Relaxed structures from a DFT study of In on Zn's site in MgZn7Se8 (F-43m)

They can include metastable forms and reference structures, such as a clean host or a free molecule. Learned potentials proposed many of the starting structures, and made any amorphous part.

A periodic cell (InMg4Se32Zn27, charge +1), relaxed in r2SCAN with forces of up to 0.22 eV/Å left:
64
Lattice="0 11.4043 0 -11.4043 0 0 0 0 11.4043" pbc="T T T"
Zn -8.567 2.836 0.001
Zn -2.842 2.832 -0.001
Se -4.273 1.417 1.414
Se -7.163 4.242 1.445
Se -1.418 4.271 1.412
Se -9.987 7.132 1.412
Se -4.233 7.174 1.441
Se -7.134 9.984 1.411
Se -1.452 9.953 1.444
Se -9.95 1.459 1.455
Zn -5.736 2.809 2.804
Zn -0.003 2.84 2.841
Zn -8.597 5.669 2.804
Zn -2.81 5.737 2.801
Zn -5.668 8.597 2.804
Zn -0.004 8.567 2.83
Zn -8.568 11.401 2.834
Zn -2.838 11.4 2.832
Se -7.165 1.452 4.233
Se -9.948 4.238 4.237
Se -4.212 4.221 4.209
Se -7.182 7.193 4.21
Se -1.45 7.168 4.231
Se -4.235 9.954 4.234
Se -1.419 1.418 4.266
Se -9.986 9.986 4.264
Mg -5.699 0.004 5.696
Zn -8.6 2.797 5.672
Zn -2.806 2.807 5.733
Mg -11.401 5.705 5.694
In -5.71 5.694 5.709
Zn -8.597 8.598 5.731
Zn -2.807 8.596 5.666
Zn -0.003 11.399 5.696
Se -9.989 1.411 7.133
Se -1.416 9.987 7.128
Se -4.24 1.457 7.16
Se -7.195 4.208 7.195
Se -1.449 4.244 7.158
Se -9.95 7.166 7.158
Se -4.212 7.192 7.181
Se -7.158 9.953 7.156
Zn -5.671 2.802 8.604
Zn -0.011 2.833 8.561
Zn -8.607 5.732 8.598
Zn -2.806 5.668 8.595
Zn -5.735 8.597 8.595
Zn -0.001 8.56 8.558
Zn -8.566 11.388 8.561
Zn -2.846 11.401 8.556
Se -1.461 1.451 9.943
Se -4.236 4.239 9.95
Se -7.164 7.163 9.945
Se -9.951 9.943 9.945
Se -7.138 1.412 9.983
Se -9.992 4.265 9.983
Se -1.415 7.134 9.979
Se -4.271 9.99 9.979
Mg -11.4 0.004 11.397
Mg -5.698 5.706 11.4
Zn -0.004 5.7 11.4
Zn -8.567 8.557 11.399
Zn -2.836 8.571 11.392
Zn -5.705 11.4 11.402

A periodic cell (InMg4Se32Zn27, charge -1), relaxed in r2SCAN:
64
Lattice="0 11.4043 0 -11.4043 0 0 0 0 11.4043" pbc="T T T"
Zn -2.849 2.818 0.028
Mg -5.712 5.692 0.02
Zn -2.878 8.527 0.038
Zn -8.586 8.553 0.028
Mg -0.01 11.393 0.019
Se -4.272 1.359 1.395
Se -9.94 1.464 1.445
Se -1.378 4.258 1.386
Se -10.044 7.131 1.395
Se -7.146 10.025 1.386
Se -7.179 4.226 1.484
Se -4.266 7.143 1.498
Se -1.472 9.932 1.477
Zn -5.74 2.724 2.804
Zn -8.683 5.663 2.805
Zn -0.021 2.816 2.855
Zn -2.846 5.617 2.854
Zn -0.032 8.529 2.882
Zn -5.79 8.561 2.861
Zn -8.588 11.382 2.852
Zn -2.875 11.372 2.883
Se -4.093 3.904 4.096
Se -7.503 7.31 4.097
Se -7.195 1.421 4.257
Se -1.388 1.361 4.28
Se -9.98 4.205 4.26
Se -1.486 7.142 4.271
Se -4.26 9.918 4.273
Se -10.044 10.017 4.279
In -5.081 6.324 5.094
Zn -11.36 0.043 5.732
Zn -2.798 2.728 5.742
Zn -8.464 2.931 5.742
Mg -0.013 5.69 5.719
Zn -8.677 8.607 5.741
Mg -5.712 11.39 5.721
Zn -2.835 8.567 5.797
Se -6.992 4.411 6.997
Se -9.93 1.473 7.129
Se -4.252 1.429 7.2
Se -1.476 4.223 7.188
Se -9.978 7.153 7.198
Se -7.18 9.926 7.188
Se -1.372 10.033 7.153
Se -4.083 7.32 7.507
Zn -5.735 2.941 8.478
Zn -8.469 5.667 8.471
Zn -8.548 0.026 8.564
Zn -11.378 2.851 8.564
Zn -0.018 8.557 8.589
Zn -2.849 11.386 8.588
Zn -2.795 5.669 8.683
Zn -5.736 8.605 8.685
Se -7.113 1.473 9.94
Se -9.931 4.288 9.939
Se -1.442 1.46 9.951
Se -4.248 4.213 9.986
Se -1.385 7.134 10.05
Se -7.195 7.152 9.984
Se -9.942 9.962 9.95
Se -4.271 10.017 10.049
Zn -5.724 0.037 11.373
Zn -8.546 2.856 11.381
Zn -11.366 5.679 11.372

A periodic cell (InMg4Se32Zn27, atomic moments summing to 0.7 μB), relaxed in r2SCAN:
64
Lattice="0 11.4043 0 -11.4043 0 0 0 0 11.4043" pbc="T T T"
Zn -2.843 2.833 0.003
Zn -8.569 8.559 0
Zn -2.845 8.559 0.003
Se -4.266 1.4 1.404
Se -7.164 4.24 1.444
Se -1.401 4.273 1.393
Se -10.003 7.138 1.403
Se -7.131 10.002 1.392
Se -1.454 9.951 1.446
Se -9.945 1.46 1.451
Se -4.238 7.167 1.46
Zn -5.722 2.795 2.795
Zn -0.013 2.833 2.836
Zn -8.609 5.682 2.794
Zn -2.812 5.701 2.812
Zn -5.704 8.592 2.812
Zn -0.013 8.558 2.837
Zn -8.571 11.39 2.834
Zn -2.846 11.39 2.838
Se -4.135 4.105 4.13
Se -7.299 7.269 4.13
Se -7.174 1.447 4.228
Se -9.956 4.23 4.229
Se -1.461 7.166 4.238
Se -4.239 9.942 4.238
Se -1.411 1.4 4.26
Se -10.005 9.993 4.26
Zn -11.401 0.003 5.686
Mg -5.698 0.005 5.695
Zn -8.599 2.804 5.685
Zn -2.799 2.797 5.717
Mg -11.4 5.706 5.695
In -5.676 5.728 5.677
Zn -8.607 8.605 5.716
Zn -2.812 8.592 5.703
Se -9.996 1.406 7.13
Se -1.398 10.006 7.128
Se -4.235 1.453 7.168
Se -7.248 4.156 7.243
Se -1.45 4.243 7.159
Se -9.951 7.169 7.168
Se -7.161 9.953 7.158
Se -4.131 7.272 7.298
Zn -5.691 2.807 8.596
Zn -0.001 2.843 8.552
Zn -8.597 5.712 8.595
Zn -2.796 5.685 8.607
Zn -5.718 8.607 8.606
Zn -0.008 8.56 8.561
Zn -8.559 11.401 8.552
Zn -2.844 11.396 8.561
Se -1.456 1.458 9.938
Se -7.169 7.169 9.948
Se -9.946 9.948 9.939
Se -7.136 1.406 9.99
Se -4.233 4.233 9.951
Se -9.997 4.268 9.99
Se -1.406 7.141 9.999
Se -4.263 9.998 9.999
Mg -11.4 0.004 11.396
Zn -5.693 0.004 11.394
Zn -8.56 2.844 11.397
Zn -11.4 5.711 11.394
Mg -5.697 5.707 11.398

A periodic cell (InMg4Se32Zn27, charge +1), relaxed in r2SCAN with forces of up to 0.23 eV/Å left:
64
Lattice="0 11.4043 0 -11.4043 0 0 0 0 11.4043" pbc="T T T"
Se -9.879 1.408 1.399
Se -4.286 1.427 1.425
Se -1.48 4.341 1.36
Se -9.973 7.147 1.417
Se -7.117 9.974 1.418
Se -7.16 4.25 1.452
Se -4.246 7.175 1.452
Se -1.459 9.95 1.454
Zn -5.713 2.853 2.849
Zn -8.513 5.753 2.813
Zn -5.707 8.549 2.849
Zn -0.011 8.556 2.849
Zn -2.902 11.356 2.819
In -0.017 2.843 2.859
Zn -2.898 5.743 2.882
Zn -8.515 11.352 2.884
Se -7.166 1.463 4.238
Se -1.463 7.168 4.24
Se -4.252 9.931 4.247
Se -1.494 1.356 4.345
Se -9.877 4.304 4.294
Se -4.285 4.278 4.274
Se -7.121 7.138 4.28
Se -9.977 9.969 4.278
Mg -5.699 0.004 5.698
Zn -2.902 2.883 5.749
Zn -5.702 5.713 5.711
Mg -0.02 5.745 5.733
Zn -2.866 8.541 5.715
Zn -8.538 8.557 5.718
Zn -8.515 2.817 5.754
Zn -11.372 11.354 5.752
Se -9.977 1.423 7.138
Se -7.118 4.284 7.131
Se -4.28 7.129 7.133
Se -1.432 9.966 7.138
Se -4.251 1.455 7.175
Se -1.459 4.248 7.157
Se -9.934 7.174 7.164
Se -7.148 9.952 7.154
Zn -8.538 5.721 8.548
Zn -2.857 5.708 8.549
Zn -5.707 8.557 8.549
Zn -5.707 2.853 8.556
Zn -0.01 2.853 8.55
Zn -11.396 8.551 8.555
Zn -8.537 11.386 8.551
Zn -2.864 11.391 8.562
Se -1.463 1.462 9.937
Se -4.247 4.249 9.933
Se -7.151 7.166 9.94
Se -9.934 9.941 9.934
Se -7.121 1.423 9.968
Se -9.973 4.286 9.96
Se -1.429 7.139 9.968
Se -4.282 9.976 9.975
Zn -2.899 2.818 11.363
Zn -8.514 2.888 11.353
Zn -11.368 5.748 11.359
Mg -5.697 5.712 11.396
Zn -8.538 8.557 11.385
Zn -2.859 8.562 11.396
Zn -5.704 11.396 11.393
Mg -0.02 11.374 11.362

A periodic cell (InMg4Se32Zn27, charge -1), relaxed in r2SCAN with forces of up to 0.10 eV/Å left:
64
Lattice="0 11.4043 0 -11.4043 0 0 0 0 11.4043" pbc="T T T"
Mg -11.353 0.037 0.025
Zn -5.694 0.021 0.024
Zn -8.553 8.566 0.012
Zn -2.834 8.568 0.02
Se -9.563 1.287 1.334
Se -1.596 4.586 1.292
Se -4.276 1.449 1.441
Se -9.954 7.141 1.442
Se -7.069 9.934 1.423
Se -7.122 4.286 1.472
Se -4.274 7.214 1.459
Se -1.431 9.929 1.474
In -0.716 2.107 2.068
Zn -5.692 2.873 2.867
Zn -8.642 5.6 2.91
Zn -2.894 5.819 2.899
Zn -5.741 8.509 2.874
Zn -11.381 8.556 2.874
Zn -8.393 11.356 2.921
Zn -2.846 11.385 2.905
Se -10.086 4.076 4.079
Se -7.106 1.486 4.299
Se -4.262 4.311 4.304
Se -7.172 7.088 4.277
Se -1.441 7.193 4.288
Se -4.276 9.902 4.252
Se -9.945 9.998 4.3
Se -1.549 1.313 4.552
Zn -8.654 2.895 5.609
Mg -11.35 5.607 5.6
Zn -5.736 5.7 5.716
Zn -8.562 8.524 5.718
Zn -2.858 8.564 5.734
Mg -5.678 11.394 5.728
Zn -2.889 2.892 5.801
Zn -11.373 11.37 5.795
Se -7.187 4.273 7.091
Se -9.966 7.113 7.126
Se -4.301 7.139 7.133
Se -9.948 1.434 7.155
Se -4.271 1.464 7.202
Se -1.441 4.286 7.179
Se -7.163 9.931 7.163
Se -1.428 9.953 7.169
Zn -5.745 2.876 8.507
Zn -8.582 5.688 8.549
Zn -11.389 8.526 8.525
Zn -2.838 0.019 8.562
Zn -0.001 2.857 8.555
Zn -2.85 5.734 8.552
Zn -5.706 8.568 8.582
Zn -8.533 11.4 8.577
Se -7.072 1.428 9.936
Se -1.459 1.479 9.93
Se -4.29 4.27 9.883
Se -7.183 7.161 9.934
Se -1.43 7.177 9.943
Se -9.952 9.925 9.924
Se -9.974 4.277 10.01
Se -4.265 9.995 9.99
Zn -8.436 2.884 11.375
Zn -2.882 2.918 11.375
Mg -5.689 5.732 11.397
Zn -11.385 5.793 11.373

A periodic cell (InMg4Se32Zn27, atomic moments summing to 0.7 μB), relaxed in r2SCAN:
64
Lattice="0 11.4043 0 -11.4043 0 0 0 0 11.4043" pbc="T T T"
Se -9.785 1.309 1.333
Se -1.615 4.446 1.256
Se -4.288 1.421 1.422
Se -7.158 4.252 1.45
Se -9.976 7.134 1.42
Se -4.263 7.195 1.443
Se -7.111 9.959 1.411
Se -1.462 9.948 1.453
Zn -5.712 2.853 2.849
In -0.012 2.879 2.824
Zn -8.508 5.749 2.84
Zn -5.705 8.561 2.839
Zn -0.009 8.552 2.85
Zn -2.898 11.36 2.843
Zn -2.916 5.753 2.863
Zn -8.5 11.342 2.876
Se -7.155 1.455 4.247
Se -1.466 7.163 4.242
Se -4.287 4.28 4.281
Se -7.1 7.155 4.277
Se -4.26 9.92 4.251
Se -9.973 9.964 4.284
Se -1.554 1.284 4.417
Se -9.784 4.37 4.394
Mg -5.692 0 5.702
Zn -2.898 2.859 5.746
Zn -5.71 5.709 5.71
Mg -0.003 5.742 5.736
Zn -8.537 8.547 5.714
Zn -2.858 8.547 5.713
Zn -8.5 2.826 5.765
Zn -11.388 11.351 5.755
Se -9.972 1.418 7.142
Se -7.111 4.291 7.147
Se -4.282 7.133 7.127
Se -1.432 9.956 7.15
Se -4.26 1.451 7.186
Se -1.462 4.248 7.158
Se -9.93 7.177 7.173
Se -7.152 9.95 7.156
Zn -5.705 2.864 8.545
Zn -2.854 5.715 8.546
Zn -11.385 8.559 8.547
Zn -0.008 2.852 8.554
Zn -8.549 5.711 8.555
Zn -5.71 8.554 8.552
Zn -8.537 11.392 8.559
Zn -2.858 11.392 8.558
Se -1.466 1.459 9.942
Se -4.263 4.259 9.911
Se -7.158 7.164 9.943
Se -1.427 7.162 9.944
Se -9.93 9.933 9.929
Se -7.1 1.426 9.951
Se -9.976 4.282 9.972
Se -4.283 9.979 9.973
Zn -2.916 2.838 11.352
Zn -8.509 2.862 11.358
Mg -5.695 5.709 11.397
Zn 0 5.748 11.359
Zn -8.549 8.552 11.395
Zn -2.854 8.561 11.39
Zn -5.711 11.396 11.397
Mg -0.004 11.371 11.364

A periodic cell (InMg4Se32Zn27, charge -1), relaxed in r2SCAN:
64
Lattice="0 11.4043 0 -11.4043 0 0 0 0 11.4043" pbc="T T T"
Zn -2.851 2.823 0.01
Mg -5.71 5.695 0.005
Zn -2.873 8.532 0.028
Zn -8.582 8.555 0.012
Mg -0.009 11.396 0.008
Se -4.272 1.373 1.393
Se -9.945 1.46 1.44
Se -1.379 4.258 1.378
Se -10.034 7.133 1.392
Se -7.147 10.027 1.378
Se -7.173 4.231 1.468
Se -4.261 7.143 1.482
Se -1.468 9.937 1.468
Zn -5.745 2.732 2.802
Zn -0.013 2.822 2.85
Zn -2.835 5.623 2.834
Zn -8.674 5.658 2.8
Zn -5.779 8.569 2.834
Zn -8.583 11.393 2.849
Zn -0.029 8.531 2.873
Zn -2.874 11.377 2.872
Se -4.106 3.937 4.105
Se -7.475 7.304 4.099
Se -7.201 1.431 4.26
Se -1.396 1.373 4.272
Se -9.975 4.205 4.26
Se -1.484 7.143 4.262
Se -4.262 9.923 4.262
Se -10.035 10.012 4.272
In -5.015 6.401 5.009
Zn -11.365 0.043 5.719
Zn -2.803 2.734 5.744
Mg -0.006 5.696 5.709
Zn -8.674 8.604 5.744
Mg -5.71 11.4 5.709
Zn -8.473 2.933 5.759
Zn -2.832 8.573 5.781
Se -6.993 4.415 6.991
Se -9.94 1.466 7.124
Se -1.378 10.029 7.147
Se -4.261 1.432 7.2
Se -1.469 4.232 7.173
Se -9.974 7.145 7.199
Se -7.173 9.935 7.172
Se -4.101 7.303 7.47
Zn -5.761 2.933 8.472
Zn -8.473 5.646 8.473
Zn -8.552 0.019 8.551
Zn -11.385 2.852 8.552
Zn -0.012 8.555 8.582
Zn -2.851 11.394 8.582
Zn -2.802 5.66 8.671
Zn -5.744 8.603 8.672
Se -7.125 1.466 9.938
Se -1.441 1.461 9.944
Se -9.941 4.281 9.94
Se -9.944 9.964 9.944
Se -4.261 4.206 9.973
Se -7.199 7.145 9.973
Se -1.395 7.134 10.031
Se -4.272 10.011 10.033
Zn -5.721 0.041 11.364
Zn -8.553 2.852 11.385
Zn -11.367 5.686 11.363

A periodic cell (InMg4Se32Zn27, charge -1), relaxed in r2SCAN with forces of up to 0.13 eV/Å left:
64
Lattice="0 11.4043 0 -11.4043 0 0 0 0 11.4043" pbc="T T T"
Zn -2.87 8.508 0.002
Se -1.358 4.228 1.345
Se -7.123 9.994 1.346
Se -4.243 1.345 1.357
Se -9.924 1.429 1.409
Se -7.162 4.197 1.433
Se -10.023 7.112 1.359
Se -1.456 9.907 1.435
Se -4.242 7.108 1.466
Zn -5.728 2.698 2.752
Zn -11.4 2.793 2.814
Zn -8.663 5.631 2.751
Zn -2.825 5.581 2.812
Zn -5.77 8.52 2.816
Zn -0.025 8.503 2.841
Zn -2.869 11.333 2.838
Zn -8.559 11.358 2.813
Se -4.071 3.868 4.041
Se -7.492 7.286 4.042
Se -1.371 1.327 4.222
Se -7.169 1.395 4.218
Se -9.954 4.177 4.222
Se -1.477 7.11 4.232
Se -4.245 9.872 4.232
Se -10.027 9.991 4.229
In -5.146 6.216 5.182
Zn -11.348 0.016 5.68
Zn -2.776 2.689 5.689
Zn -8.455 2.886 5.704
Mg -11.399 5.662 5.676
Zn -8.662 8.586 5.693
Mg -5.686 11.358 5.676
Zn -2.825 8.525 5.756
Se -6.988 4.366 6.985
Se -9.915 1.434 7.092
Se -1.457 4.191 7.14
Se -7.155 9.895 7.142
Se -1.351 10.002 7.109
Se -4.231 1.397 7.158
Se -9.953 7.121 7.154
Se -4.017 7.327 7.532
Zn -11.365 2.821 8.518
Zn -5.719 2.886 8.451
Zn -8.468 5.64 8.455
Zn -11.403 8.519 8.547
Zn -8.532 11.383 8.52
Zn -2.822 11.361 8.549
Zn -2.752 5.624 8.665
Zn -5.719 8.597 8.659
Se -7.106 1.43 9.905
Se -1.415 1.43 9.911
Se -9.921 4.249 9.91
Se -4.233 4.179 9.944
Se -7.169 7.121 9.943
Se -9.925 9.926 9.911
Se -1.36 7.111 10.028
Se -4.254 10.011 10.021
Zn -11.343 5.659 11.345
Zn -5.701 0.025 11.352
Zn -8.531 2.815 11.35
Zn -2.822 2.791 11.38
Mg -5.686 5.665 11.386
Zn -8.561 8.523 11.387
Mg -11.393 11.36 11.382

A periodic cell (InMg8Se64Zn55, charge +1), relaxed in r2SCAN:
128
Lattice="-11.4043 0 11.4043 0 11.4043 11.4043 -11.4043 11.4043 0" pbc="T T T"
Zn -2.84 2.844 0.011
Mg -5.7 5.7 0.013
Zn -8.558 8.562 0.009
Zn -2.84 0.013 2.843
Zn -0.006 2.847 2.845
Zn -11.393 8.564 2.843
Zn -8.558 11.399 2.845
Zn -5.702 2.858 2.855
Zn -8.548 5.705 2.854
Zn -2.854 5.705 2.855
Zn -5.701 8.552 2.855
Se -4.275 4.277 4.277
Se -7.126 7.128 4.277
Se -9.974 9.977 4.278
Se -12.829 12.833 4.279
Mg -5.7 0.012 5.702
Zn -8.548 2.857 5.701
Zn -2.854 2.857 5.703
Mg -11.39 5.701 5.702
Zn -5.701 5.704 5.702
Mg -0.011 5.701 5.703
Zn -14.203 8.605 5.669
Zn -8.548 8.552 5.702
Zn -2.853 8.552 5.702
Zn -11.403 11.406 5.694
Mg -5.7 11.39 5.703
Zn -8.602 14.206 5.669
Se -7.126 4.277 7.128
Se -4.275 7.128 7.128
Se -12.819 9.988 7.137
Se -9.986 12.821 7.136
Se -9.943 7.161 7.16
Se -7.16 9.944 7.162
Se -15.647 12.865 7.159
Se -12.864 15.647 7.162
Zn -5.7 2.857 8.549
Zn -8.548 5.706 8.549
Zn -2.853 5.705 8.549
Zn -5.701 8.552 8.55
Zn -8.558 0.012 8.56
Zn -11.393 2.845 8.562
Zn -14.201 5.669 8.608
Zn -17.139 8.607 8.607
Zn -11.392 8.553 8.55
Zn -0.007 8.562 8.559
Zn -14.257 11.419 8.552
Zn -8.549 11.396 8.552
Zn -2.842 11.398 8.561
Zn -5.666 14.205 8.605
Zn -11.415 14.26 8.553
Zn -8.603 17.142 8.604
Se -7.158 7.161 9.945
Se -9.943 9.945 9.945
Se -12.861 12.863 9.948
Se -15.645 15.648 9.943
Se -9.974 4.278 9.977
Se -12.818 7.136 9.991
Se -15.672 9.989 9.99
Se -4.276 9.977 9.976
Se -18.528 12.833 9.977
Se -7.133 12.821 9.989
Se -9.986 15.675 9.988
Se -12.83 18.531 9.976
Zn -8.558 2.847 11.396
Zn -11.402 5.694 11.406
Mg -5.699 5.702 11.391
Zn -14.258 8.554 11.417
Zn -8.549 8.553 11.394
Zn -2.841 8.565 11.393
Mg -22.805 11.404 11.404
Zn -17.115 11.407 11.406
Mg -11.403 11.403 11.405
Zn -5.692 11.406 11.406
Zn -14.256 14.26 11.395
Zn -8.552 14.261 11.416
Zn -11.405 17.118 11.406
Se -12.83 4.278 12.834
Se -9.987 7.136 12.822
Se -18.53 9.976 12.833
Se -7.135 9.988 12.822
Se -15.674 12.823 12.824
Se -4.276 12.832 12.833
Se -12.822 15.675 12.823
Se -9.975 18.531 12.832
Se -15.647 7.16 12.864
Se -12.863 9.946 12.866
Se -21.346 12.866 12.864
Se -9.946 12.864 12.863
Se -18.563 15.649 12.859
Se -7.16 15.648 12.866
Se -15.646 18.566 12.856
Se -12.862 21.349 12.864
Zn -8.604 5.67 14.205
Zn -5.666 8.606 14.204
Zn -17.141 14.209 14.209
Zn -14.206 17.144 14.207
Zn -11.415 8.554 14.259
Zn -14.257 11.398 14.259
Zn -8.551 11.419 14.258
Zn -11.394 14.261 14.257
Se -12.862 7.161 15.649
Se -15.645 9.944 15.647
Se -7.158 12.865 15.649
Se -21.352 15.648 15.649
Se -15.61 15.608 15.613
Se -9.942 15.648 15.647
Se -18.608 18.606 15.604
Se -12.855 18.565 15.649
Se -15.645 21.355 15.647
Se -9.987 9.989 15.674
Se -12.821 12.823 15.676
Se -18.562 12.857 15.651
Zn -8.604 8.606 17.14
Zn -11.404 11.407 17.116
Zn -14.206 14.208 17.144
In -17.107 17.114 17.108
Se -12.831 9.976 18.531
Se -9.974 12.832 18.53
Se -15.647 12.856 18.565
Se -18.6 15.606 18.605
Se -12.856 15.648 18.567
Se -21.353 18.564 18.564
Se -15.602 18.604 18.611
Se -18.563 21.354 18.565
Se -12.861 12.864 21.349
Se -21.345 21.348 21.347
Se -15.644 15.646 21.357
Se -18.562 18.564 21.356

A periodic cell (InMg8Se64Zn55, atomic moments summing to 0.7 μB), relaxed in r2SCAN:
128
Lattice="-11.4043 0 11.4043 0 11.4043 11.4043 -11.4043 11.4043 0" pbc="T T T"
Zn -2.853 2.846 0.008
Mg -5.703 5.699 0.006
Zn -8.559 8.552 0.01
Zn -2.854 0 2.855
Zn -0.008 2.845 2.853
Zn -5.706 2.851 2.854
Zn -8.555 5.701 2.853
Zn -2.854 5.703 2.855
Zn -11.406 8.55 2.857
Zn -5.704 8.553 2.854
Zn -8.559 11.398 2.854
Se -4.277 4.273 4.279
Se -7.131 7.126 4.279
Se -9.982 9.973 4.279
Se -12.834 12.825 4.28
Zn -8.555 2.851 5.704
Mg -11.402 5.697 5.706
Zn -5.704 5.702 5.705
Zn -14.206 8.603 5.702
Zn -8.555 8.553 5.706
Zn -2.853 8.552 5.704
Mg -17.108 11.403 5.706
Zn -11.403 11.404 5.703
Mg -5.703 11.397 5.704
Zn -8.6 14.209 5.699
Zn -14.257 14.255 5.707
Mg -11.409 17.102 5.705
Se -7.131 4.273 7.132
Se -4.278 7.125 7.132
Se -12.808 10 7.143
Se -10 12.808 7.139
Se -9.949 7.158 7.163
Se -7.163 9.944 7.164
Se -15.65 12.86 7.164
Se -12.864 15.645 7.165
Zn -8.559 0.004 8.559
Zn -11.404 2.848 8.558
Zn -14.21 5.693 8.605
Zn -8.555 5.704 8.556
Zn -17.122 8.608 8.614
Zn -11.4 8.554 8.559
Zn -5.706 8.553 8.556
Zn -0.01 8.552 8.56
Zn -14.255 11.411 8.56
Zn -8.555 11.402 8.556
Zn -2.854 11.399 8.559
Zn -5.699 14.212 8.598
Zn -17.107 14.255 8.556
Zn -11.409 14.254 8.558
Zn -14.257 17.105 8.556
Zn -8.605 17.113 8.606
Se -9.945 9.946 9.948
Se -12.86 12.86 9.95
Se -15.648 15.644 9.949
Se -9.98 4.27 9.981
Se -12.807 7.132 10.007
Se -7.161 7.157 9.951
Se -15.673 10.001 10.007
Se -4.278 9.973 9.983
Se -18.536 12.827 9.982
Se -7.137 12.808 10.002
Se -10.001 15.669 10.002
Se -12.834 18.529 9.985
Zn -8.558 2.847 11.404
Zn -11.406 5.69 11.409
Zn -14.256 8.555 11.414
Zn -8.557 8.554 11.401
Zn -2.856 8.55 11.407
Zn -17.116 11.403 11.41
Mg -11.405 11.401 11.406
Zn -5.701 11.404 11.405
Zn -14.254 14.252 11.402
Zn -8.557 14.255 11.41
Mg -17.108 17.101 11.404
Zn -11.405 17.106 11.406
Mg -11.409 22.8 11.41
Se -12.834 4.269 12.835
Se -10.003 7.133 12.81
Se -18.539 9.974 12.835
Se -7.14 9.999 12.811
Se -15.674 12.803 12.809
Se -4.279 12.825 12.835
Se -12.807 15.666 12.809
Se -9.983 18.529 12.835
Se -15.65 7.159 12.865
Se -12.863 9.944 12.865
Se -21.354 12.858 12.866
Se -9.948 12.86 12.862
Se -18.569 15.642 12.865
Se -7.164 15.645 12.866
Se -15.652 18.56 12.867
Se -12.87 21.342 12.871
Zn -8.604 5.692 14.211
Zn -5.699 8.601 14.21
Zn -17.118 14.2 14.207
Zn -14.204 17.109 14.205
Zn -11.413 8.555 14.257
Zn -14.255 11.399 14.256
Zn -8.558 11.411 14.257
Zn -11.401 14.252 14.255
Se -15.531 15.528 15.528
Se -15.648 9.943 15.649
Se -21.355 15.642 15.649
Se -9.947 15.644 15.649
Se -18.675 18.672 15.55
Se -12.863 7.158 15.652
Se -10.004 9.999 15.675
Se -12.807 12.803 15.676
Se -18.568 12.856 15.652
Se -7.162 12.859 15.652
Se -12.866 18.56 15.654
Se -15.649 21.345 15.652
Zn -8.611 8.605 17.122
Zn -11.409 11.402 17.117
Zn -14.209 14.203 17.117
In -17.094 17.098 17.104
Se -12.835 9.974 18.54
Se -9.981 12.828 18.537
Se -15.651 12.858 18.568
Se -12.865 15.643 18.57
Se -21.358 18.563 18.571
Se -18.571 21.35 18.572
Se -18.678 15.546 18.675
Se -15.545 18.68 18.681
Se -12.865 12.858 21.355
Se -15.649 15.643 21.355
Se -18.57 18.562 21.359
Se -21.352 21.345 21.353

A periodic cell (InMg4Se32Zn27, charge +1), relaxed in HSE06 with forces of up to 0.14 eV/Å left:
64
Lattice="0 11.4043 0 -11.4043 0 0 0 0 11.4043" pbc="T T T"
Zn -8.558 2.847 0.002
Zn -0.003 5.698 -0.001
Zn -5.705 11.401 -0.001
Se -4.271 1.421 1.416
Se -7.151 4.252 1.439
Se -1.421 4.268 1.418
Se -9.984 7.132 1.415
Se -4.247 7.159 1.44
Se -7.135 9.983 1.417
Se -1.45 9.954 1.447
Se -9.948 1.457 1.453
Zn -8.559 -0.001 2.844
Zn -5.74 2.807 2.803
Zn 0 2.847 2.847
Zn -8.599 5.663 2.802
Zn -2.808 5.739 2.801
Zn -5.666 8.597 2.803
Zn -0.002 8.557 2.84
Zn -2.846 11.403 2.841
Se -7.156 1.447 4.244
Se -9.956 4.248 4.246
Se -4.203 4.209 4.195
Se -7.196 7.2 4.194
Se -1.444 7.156 4.241
Se -4.246 9.96 4.242
Se -1.419 1.422 4.264
Se -9.983 9.984 4.263
Mg -5.699 0.004 5.693
Zn -8.605 2.796 5.665
Zn -2.806 2.807 5.732
Mg -11.401 5.705 5.693
In -5.708 5.695 5.704
Zn -8.597 8.598 5.731
Zn -2.807 8.595 5.66
Zn -0.002 11.401 5.697
Se -9.987 1.416 7.132
Se -1.443 4.25 7.146
Se -7.153 9.961 7.147
Se -1.421 9.983 7.128
Se -4.249 1.45 7.151
Se -7.209 4.193 7.204
Se -9.955 7.156 7.15
Se -4.2 7.201 7.194
Zn -2.851 -0.001 8.552
Zn -5.669 2.799 8.603
Zn -0.006 2.844 8.553
Zn -8.606 5.733 8.6
Zn -2.805 5.662 8.595
Zn -5.74 8.596 8.593
Zn -0.001 8.554 8.553
Zn -8.558 11.397 8.553
Se -1.458 1.457 9.943
Se -9.946 9.944 9.943
Se -7.139 1.418 9.984
Se -4.249 4.247 9.954
Se -9.987 4.266 9.982
Se -1.419 7.134 9.979
Se -7.157 7.154 9.952
Se -4.271 9.984 9.978
Mg -11.398 0.005 11.394
Zn -2.85 2.844 11.403
Mg -5.699 5.705 11.398
Zn -8.559 8.551 11.402
Zn -2.845 8.56 11.4
